Calculated properties

At the HSE06 level, the nitrogen–hafnium complex (N_O–Hf_Zr) in monoclinic zirconia (charge +2, spin 1/2, on the O site with 3 Zr at a mean 2.09 Å, about C1 symmetry, nucleus: O with 3 Zr at 2.07 to 2.17 Å, 2.63 Å from the atom with the most spin) shows a net p spin on the atom (in its PAW sphere) of 0.023 electrons.
According to HSE06, the silicon–nitrogen complex (Si_Al–N_O) in alpha-alumina (charge -1, spin 1/2, about C1 symmetry, nucleus: O with 3 Al at 1.78 to 1.90 Å, 2.36 Å from the atom with the most spin) (remark: this charge is never the stable one) has a net p spin on the atom (in its PAW sphere) of 0.042 electrons.
According to HSE06, the vacancy–sodium complex (V_O–Na_Zn) in wurtzite zinc oxide in P6₃mc (charge 0, spin 1/2, about Cs symmetry, nucleus: O with 4 Zn at 1.93 to 2.01 Å, 3.24 Å from the atom with the most spin, mean of 2 alike) (remark: this charge is never the stable one) has a net p spin on the atom (in its PAW sphere) of 0.022 electrons.
According to HSE06, the lanthanum–carbon complex (La_Hf–C_O) in m-hafnium oxide (charge +2, spin 1/2, on the O site with 3 Hf at a mean 2.08 Å, about C1 symmetry, nucleus: O with 1 C at 1.42 Å and 3 Hf at 2.21 to 2.34 Å, 1.42 Å from the atom with the most spin) has a net p spin on the atom (in its PAW sphere) of 0.051 electrons.
According to HSE06, the oxygen–nitrogen complex (O_N–N_O) in sinoite (disilicon dinitride oxide) (charge -1, spin 1/2, about C1 symmetry, nucleus: O with 2 Si at 1.62 Å, 3.5 Å from the atom with the most spin) (remark: this charge is never the stable one) has a net p spin on the atom (in its PAW sphere) of 0.005 electrons.
According to HSE06, the copper–zirconium complex (Cuᵢ–Zr_Si) in quartz (silica) in P3₂21 (charge 0, spin 1/2, about C1 symmetry, nucleus: O with 1 Si at 1.59 Å and 1 Zr at 1.94 Å, 4.05 Å from the atom with the most spin) (remark: this charge is never the stable one) has a net p spin on the atom (in its PAW sphere) of 0.001 electrons.
According to HSE06, the manganese–lithium complex (Mn_Ga–Li_Ga) in wurtzite gallium nitride (charge -2, spin 2, about Cs symmetry, nucleus: N with 1 Mn at 1.85 Å, 2 Ga at 1.89 Å and 1 Li at 2.16 Å, 1.85 Å from the atom with the most spin) has a net p spin on the atom (in its PAW sphere) of -0.114 electrons.
According to HSE06, the vacancy–nitrogen complex (V_B–N_B) in h-boron nitride in P6₃/mmc (at the measured lattice, charge 0, spin 1/2, about Cs symmetry, nucleus: N with 2 B at 1.38 to 1.40 Å, 2.47 Å from the atom with the most spin) has a net p spin on the atom (in its PAW sphere) of 0.275 electrons.
According to HSE06, the scandium–boron complex (Sc_Al–B_Al) in wurtzite aluminum nitride in P6₃mc (charge -1, spin 1/2, about C1 symmetry, nucleus: N with 4 Al at 1.88 to 1.93 Å, 3.54 Å from the atom with the most spin) has a net p spin on the atom (in its PAW sphere) of 0.019 electrons.
At the HSE06 level, the nitrogen–nitrogen complex (N_O–N_O) in tetragonal rutile tin dioxide (charge +1, spin 1/2, about C1 symmetry, nucleus: N with 1 N at 1.42 Å and 2 Sn at 2.09 to 2.13 Å, part of the defect and with the most spin) (remark: this charge is never the stable one) shows a net p spin on the atom (in its PAW sphere) of 0.452 electrons.
At the HSE06 level, the tantalum–aluminum complex (Ta_Hf–Al_Hf) in ordered Hf₀.₅Zr₀.₅O₂ in Pc (polar orthorhombic phase, Hf and Zr in alternate (001) planes, charge -1, spin 1/2, about C1 symmetry, nucleus: O with 1 Ta at 2.04 Å, 1 Zr at 2.12 Å and 1 Hf at 2.16 Å, 2.04 Å from the atom with the most spin) shows a net p spin on the atom (in its PAW sphere) of 0.003 electrons.
At the HSE06 level, the zinc–fluorine complex (Zn_Ga–F_O) in β-gallium oxide in C2/m (charge +1, spin 1/2, on the Ga site with 4 O at a mean 1.84 Å and the O site with 3 Ga at a mean 1.91 Å, about C1 symmetry, nucleus: O with 2 Ga at 1.90 to 2.03 Å and 1 Zn at 1.96 Å, with the most spin) shows a net p spin on the atom (in its PAW sphere) of 0.568 electrons.
According to HSE06, the yttrium–nitrogen complex (Y_Ge–N_O) in α-quartz germanium dioxide in P3₁21 (charge 0, spin 1, about C1 symmetry, nucleus: O with 2 Ge at 1.74 Å, 3.03 Å from the atom with the most spin) has a net p spin on the atom (in its PAW sphere) of 0.008 electrons.
At the HSE06 level, Na on Mg's site next to a vacancy of Mg in MgO in Fm-3m (charge 0, spin 3/2, about Cs symmetry, nucleus: O with 6 Mg at 2.07 to 2.14 Å, 2.8 Å from the atom with the most spin) shows a net p spin on the atom (in its PAW sphere) of 0.054 electrons.
At the HSE06 level, Zr on Y's site next to Zr on Y's site in cubic Y2O3 in Ia-3 (charge -1, spin 1/2, on the Y site with 6 O at a mean 2.28 Å and the Y site with 6 O at a mean 2.28 Å, about C1 symmetry, nucleus: O with 4 Y at 2.23 to 2.31 Å, 4.07 Å from the atom with the most spin) shows a net p spin on the atom (in its PAW sphere) of 0.008 electrons.
At the HSE06 level, the silicon–boron complex (Si_Hf–B_Si) in hafnon (hafnium silicate) (charge -2, spin 1/2, about Cs symmetry, nucleus: O with 1 Si at 1.61 Å and 1 Hf at 2.10 Å, 2.37 Å from the atom with the most spin, mean of 2 alike) shows a net p spin on the atom (in its PAW sphere) of 0.029 electrons.